Calculated properties

Task: estimate the DD-RSH-CAM result for coesite (silica) (-1.6% axial strain in the [001] direction) (remark: doubtful: a label or description may not fit the structure that was computed).
Answer: calculated VBM–CBM gap 10.45 eV
In the lab, unstrained SiO2 (phase not stated) shows a band gap of 9.0 eV (300 K).

Task: estimate the rMS-RPBEl result for C4H5F3O3 [P-1] (at 3 GPa).
Answer: calculated VBM–CBM gap 5.34 eV

Q: What does HSE06 give for Pb3HgSTe3 [R3m]?
A: The calculated VBM–CBM gap is 0.43 eV.

Q: What does r2SCAN+rVV10 give for HfSn₂PtS₈ [#156] (biaxial ε_∥ = +1.2%, (0001) plane)?
A: The calculated VBM–CBM gap is 1.00 eV.

Task: estimate the rMS-RPBEl result for HfTa4 [Fmmm].
Answer: calculated VBM–CBM gap 0.00 eV

Task: estimate the r²SCAN result for AgIrCu2Al2 [Fmm2].
Answer: calculated VBM–CBM gap 0.00 eV

Q: What does r²SCAN give for CaPb₂Nb₃O₉ [#164]?
A: The calculated VBM–CBM gap is 0.00 eV.

Task: estimate the BEEF-vdW result for TaCo₄Cu [#216] ((001) biaxial strain, ε_∥ = +4.5%, ε_⊥ = 0).
Answer: calculated VBM–CBM gap 0.00 eV

Q: What does HSE06 give for orthorhombic-I hafnium oxide (+1% axial strain in the [100] direction)?
A: The calculated VBM–CBM gap is 5.92 eV.
In experiments on HfO2 (phase not stated), the band gap is 6.0 eV (gate dielectric).

Task: estimate the HSE06 result for PbSnTeSe [#25] (-1.5% axial strain along [100] at fixed cross-section).
Answer: calculated VBM–CBM gap 0.22 eV

Task: estimate the rev-vdW-DF2 result for Ti₂Pd₃NiGe₃ [#38] ((001) biaxial strain, ε_∥ = +3%, ε_⊥ = 0).
Answer: calculated VBM–CBM gap 0.00 eV

Q: What does vdW-DF-C09 give for ZrTaMo2S8 [Pmm2] (+2% biaxial strain in the (010) plane)?
A: The calculated VBM–CBM gap is 0.00 eV.

Q: What does LAK give for Ga₂CrTeO₈ [#65] (biaxial ε_∥ = -1.2%, (001) plane)?
A: The calculated VBM–CBM gap is 0.48 eV.

Task: estimate the v2-sregTM result for Rh₅Al₃ [#65] (biaxial ε_∥ = +2%, (010) plane).
Answer: calculated VBM–CBM gap 0.00 eV

Task: estimate the B3LYP result for brookite titanium dioxide.
Answer: calculated VBM–CBM gap 4.13 eV
Experiment gives it a band gap of 3.2 eV (brookite, direct).

Task: estimate the PBEsol result for KNaTa2O6 [Amm2] (+1.5% biaxial strain in the (001) plane).
Answer: calculated VBM–CBM gap 2.06 eV

Task: estimate the WC result for TiCrAlC [#164].
Answer: calculated VBM–CBM gap 0.00 eV

Q: What does evGW0@r2SCAN give for Cd₂Zn₂Se₃Te [#5] (biaxial ε_∥ = -1%, (001) plane)?
A: The calculated VBM–CBM gap is 1.86 eV.

Task: estimate the optB88-vdW result for Pt₂In [#194] (using the Ni₂In cell parameters).
Answer: calculated VBM–CBM gap 0.00 eV

Task: estimate the HSE06 result for ZnHgTe2 [P21/m].
Answer: calculated VBM–CBM gap 0.92 eV

Q: What does PBE0 give for Zn₂Sb₂O₇ [#12]?
A: The calculated VBM–CBM gap is 4.04 eV.

Task: estimate the LDA result for Ti₄Ru₂NiAl₉ [#99].
Answer: calculated VBM–CBM gap 0.00 eV

Task: estimate the vdW-DF-C09 result for TiMo5Ir2 [P-4m2] (+4.5% uniaxial strain along [100]).
Answer: calculated VBM–CBM gap 0.00 eV

Task: estimate the LDA result for Ba₂HfOS₃ [#71] (biaxial ε_∥ = -1%, (001) plane).
Answer: calculated VBM–CBM gap 1.40 eV